Computed values

Task: estimate the MACE-MPA-0 (machine-learned potential) result for Cd2Mg2S3Se in #25.
Answer: lowest ω_opt(Γ) (< 0 if imaginary) 42.80 1/cm